Simulation summary

* α-cristobalite SiO2(101) with a single-silanol density of 4.9 nm⁻², band of the O-H stretch of hydrogen-bonded OH bonded to Si (the higher in wavenumber of 2 such; one mode per cell) at the reacting site after the step Ru(chd)(CO)3 → Ru(chd)(CO)2* + CO (chd = 1,3-cyclohexadiene), 1.6 nm² cell: r2SCAN+rVV10 (remark: not checked against measurements; the product may have lower forms) infrared intensity (per cell, field normal to the surface) 64 km/mol